Crystal & Space group & System & Functional & Result \\
\hline
CuAu-ordered InAlAs2 & P-4m2 & at 2 GPa & DFT-r2SCAN & length of lattice vector a 4.120 Å; c-axis lattice parameter 5.837 Å; ρ 4.888 g/cc; average nearest-neighbor distance 2.490 Å \\
HfSe2 & Pa-3 & - & DFT (LDA) & energy difference ΔE with respect to the Pnma phase 127.0 meV per atom \\